Computed values

Within r²SCAN with a full core hole, an O atom (of a hydroxyl; neighbours Zn at 2.08 Å (which has 5 O), Zn at 2.11 Å (4 O), In at 2.19 Å (5 O); H at 0.975 Å; 0.98 Å from the defect) at interstitial H (charge +1; as a hydroxyl; nearest metals Zn at 2.5 Å, Zn at 2.5 Å, In at 2.7 Å, Ga at 3.0 Å and Ga at 3.0 Å) in amorphous InGaZnO4 (cooled at 270 K/ps) (remark: such values missed their lab check; a learned potential made the glass) is found to have an O K-edge XANES onset shift (same atom, with defect minus without) of 2.45 eV and a shift of the intensity-weighted mean energy of the O K-edge absorption vs. the same atom with the defect absent of 0.61 eV.